First-principles data

Sr2HgPAs [Cmc21] was studied in SevenNet-0 (machine-learned potential) (remark: doubtful: it relaxed to a cell whose proportions differ from the given one's by over 8%; without LO-TO splitting), where its highest zone-center phonon frequency equals 234 cm⁻¹.
Zr5W4 [I4/mmm] was studied in PET-OMAD-S (machine-learned potential) (remark: without LO-TO splitting), where its highest zone-center phonon frequency equals 202 cm⁻¹.
Within PBEsol, Al5Sc3 [Cmmm, orthorhombic] (remark: without LO-TO splitting) is found to have a highest zone-center phonon frequency of 320 cm⁻¹.
Within PET-OMat-S (machine-learned potential), ZrTiMoPd [P4mm] (remark: without LO-TO splitting) is found to have a highest zone-center phonon frequency of 267 cm⁻¹.
Within PET-OMAD-S+D3(BJ) (machine-learned potential), C10H4N2S2 [P-1, triclinic] (remark: without LO-TO splitting) is found to have a highest zone-center phonon frequency of 3105 cm⁻¹.
Within PBEsol+U, beta-Mn2V2O7 (-2.4% isotropic strain within the (001) plane) (remark: without LO-TO splitting) is found to have a highest zone-center phonon frequency of 814 cm⁻¹.
Within MACE-MPA-0 (machine-learned potential), Mg2PbS3 [P-3m1] (remark: without LO-TO splitting) is found to have a highest zone-center phonon frequency of 347 cm⁻¹.
Sc6TeO4 [C2/m, monoclinic] was studied in MACE-MPA-0 (machine-learned potential) (remark: without LO-TO splitting), where its highest zone-center phonon frequency equals 359 cm⁻¹.
MgHg2Zn3Se6 [Pmm2, orthorhombic] was studied in PET-MAD-S 1.6 (machine-learned potential) (remark: without LO-TO splitting), where its highest zone-center phonon frequency equals 324 cm⁻¹.
InAlPSb [Pmc21] was studied in PET-OMAD-S (machine-learned potential) (remark: without LO-TO splitting), where its highest zone-center phonon frequency equals 378 cm⁻¹.
Nb3Mo5 [P4/mmm] was studied in PET-OMAD-S (machine-learned potential) (remark: without LO-TO splitting), where its highest zone-center phonon frequency equals 254 cm⁻¹.
Pb5MgSe3Te3 [P3m1, trigonal] was studied in GFN1-xTB (tight binding) (remark: without LO-TO splitting), where its highest zone-center phonon frequency equals 198 cm⁻¹.